DFT results

TlPb6S7 (R-3, No. 148)
functional: DFT (r2SCAN)
net magnetic moment: 0.00 μB/atom

Ba2CuBi (Fm-3m)
functional: hybrid DFT (HSE06)
net magnetic moment: 0.00 μB/atom

W2MoTe2Se4 (Amm2)
functional: r2SCAN+D4
net magnetic moment: 0.00 μB/atom

LiGe2SbTe4 (Cmmm, No. 65)
functional: r2SCAN+rVV10
net magnetic moment: 0.00 μB/atom

SbSiTe3 (R-3)
functional: r2SCAN+rVV10
net magnetic moment: 0.00 μB/atom

K2NbOBr5 (P4mm)
functional: r2SCAN+rVV10
net magnetic moment: 0.00 μB/atom

NaMgIn2 (P4/nmm, No. 129)
functional: DFT (r2SCAN)
net magnetic moment: 0.00 μB/atom

MgGa2 (P63/mmc, No. 194)
functional: rev-vdW-DF2
net magnetic moment: 0.00 μB/atom